Compound & Symmetry & Method & Remark & Incompressibility [GPa] \\
\hline
V6C3N2 & C2/m & PET-OMAD-S (machine-learned potential) & - & 256 \\
Sr$_{2}$Ge & #225 & PBEsol & - & 30 \\
Mg2Ga2Se5 & P-3m1 & PET-MAD-S 1.6+D3(BJ) (machine-learned potential) & - & 31 \\
Pt$_{2}$SO & #69 & PET-OMAD-S (machine-learned potential) & - & 148 \\
Ba3Mg3AsP2H3 & R3 & PBEsol & - & 42 \\
Ni$_{2}$Ag$_{2}$Zn & #139 & PBEsol & - & 153 \\
ordered ZnS$_{0.5}$Se$_{0.25}$Te$_{0.25}$ & #121 & PBEsol & - & 66 \\
MgZn$_{2}$Ga$_{3}$ & #65 & r2SCAN & - & 66 \\
ordered Ge$_{0.5}$Si$_{0.5}$S$_{2}$ & #82 & PET-MAD-S 1.6 (machine-learned potential) & - & 27 \\
ordered In$_{0.5}$Al$_{0.5}$P$_{0.5}$As$_{0.5}$ & #17 & PET-OMAD-S (machine-learned potential) & - & 66 \\
ordered Sn$_{0.4}$Ge$_{0.6}$ & #74 & GFN1-xTB (tight binding) & - & 67 \\
ordered Ba$_{0.5}$Ca$_{0.5}$Mo$_{2}$O$_{4}$ & #38 & PET-OMat-S (machine-learned potential) & doubtful: it relaxed to a cell whose proportions differ from the given one's by over 8% & 133 \\
MgAl$_{2}$Te$_{4}$ & #166 & rev-vdW-DF2 & - & 27 \\
Ba$_{2}$H$_{2}$Br$_{3}$Cl & #6 & PET-OMat-S (machine-learned potential) & - & 25 \\
AuHg2InTe4 & I-42m & r2SCAN & - & 44 \\
In$_{5}$SnBiSb$_{2}$Te & #1 & MACE-MPA-0+D3(BJ) (machine-learned potential) & - & 41 \\
ordered ZrCuGe$_{0.5}$Si$_{0.5}$As & #115 & PET-MAD-S 1.6 (machine-learned potential) & - & 108 \\
In2AlP2As & P-3m1 & PBEsol & - & 86 \\
CuAl$_{3}$As$_{2}$Se$_{2}$ & #115 & SevenNet-0 (machine-learned potential) & - & 67 \\
Zn8S3SeTe4 & P3m1 & Stillinger-Weber (force field) & - & 91 \\
Mg2Cd3S3Te2 & R3m & PET-OMat-S+D3(BJ) (machine-learned potential) & - & 48 \\
Cs$_{2}$AuPbF$_{6}$ & #225 & PBEsol & - & 56 \\
TiSiO$_{4}$ & #119 & rigid-ion Morse (force field) & - & 224 \\
ZrAgIn & #216 & MACE-MPA-0 (machine-learned potential) & - & 83 \\